Simulation summary

| Crystal | Symmetry | System | Functional | Remark | Result |
|---|---|---|---|---|---|
| hexagonal TiMo3Se8 | P-6m2 | - | hybrid DFT (HSE06) | doubtful: the gap is so narrow that the bands may be crossed or inverted | calculated direct band gap 1.219 eV |
| BiS2 | C2/m | +1.6% uniaxial strain along [100] | DFT-PBEsol | - | distance from S to its farthest first-shell neighbor 2.824 Å; ⟨ε⊥⟩ -0.554 % |
| Co3Ag | Imm2 | - | EAM (force field) | - | atomic volume 12.8 Å³/atom |
| tetragonal Rb2KFeF5 | P4/mbm | - | PBE+U | - | atomic volume 20.5 Å³/atom |
| cubic SrZrPt4 | F-43m | +1.5% biaxial strain in the (110) plane | DFT-PBEsol | - | atomic volume 18.4 Å³/atom |
| rhombohedral Ga3Al2N2As3 | R3m | -2.25% uniaxial strain along [0001] | MACE-MPA-0 (machine-learned potential) | - | strain energy per atom 4.184 meV per atom; σ_uniaxial (tensile > 0) -3.240 GPa |
| In3GaAlSb5 | Cm | - | PET-OMat-S+D3(BJ) (machine-learned potential) | - | lowest zone-center optical phonon frequency (negative if imaginary) 33.86 1/cm |
| tetragonal ordered Hf0.75Zr0.25O2 | P-4m2 | +1% uniaxial strain along [100] | DFT-PBE | doubtful: the differences between the cells may be largely numerical noise or rounding | CBM effective mass 1.04 mₑ |
| MoW2Te6 | - | free-standing 2D crystal | HSE06@PBE | - | calculated band-gap energy 1.65 eV |
| monoclinic ordered W0.5Mo0.5Si2 | P2 | - | PET-OMat-S (machine-learned potential) | - | lowest zone-center optical phonon frequency (negative if imaginary) 116.5 1/cm |
| orthorhombic RhCu3 | Cmmm | -0.75% biaxial strain in the (001) plane | DFT (LDA) | - | DOS near EF (about ±0.2 eV) 0.709 states/eV per atom; Fermi velocity averaged over the Fermi surface 3.947 10⁵ m/s |
| orthorhombic ordered Hf0.25Ti0.75 | Pmmm | - | DFT-PBE | - | a 3.015 Å; b lattice parameter 4.087 Å; lattice constant c 6.075 Å; density ρ 7.145 g/cm3; mean NN distance 2.888 Å |